Simulation summary

| Crystal | Case | Method | Remark | ¹¹⁵In quadrupolar coupling constant C_Q [MHz] |
|---|---|---|---|---|
| am-InGaZnO4 | In atom (bonded to 5 O; 3.04 Å from the defect) at interstitial H (charge -1; as a hydroxyl; nearest metals Ga at 2.3 Å, In at 2.4 Å, Ga at 2.4 Å, Ga at 2.6 Å and In at 3.0 Å) | LAK on r²SCAN geometries | such values missed their lab check, which had only other elements; a learned potential made the glass; metals trap two of the electrons, and in HSE06 such forms are almost never as stable as charge +1; includes a lasting rearrangement of the glass | -171 |